Computed values

DD-PBE0 on HSE06 geometries run on 4H-silicon carbide, pair made of a native C interstitial and a B substitutional on C, 4H polytype, charge 0, spin 1/2, on the quasi-cubic site of C, about Cs symmetry, nucleus: C with 1 B at 1.39 Å and 2 Si at 1.77 Å, with the most spin (remark: this charge is never the stable one) finished: ¹³C Fermi contact term a = 55.5 MHz, anisotropic ¹³C HFC A_aniso (A∥ = A_iso + 2A_aniso) = 42.9 MHz, Voronoi spin population of the atom = 0.439 electrons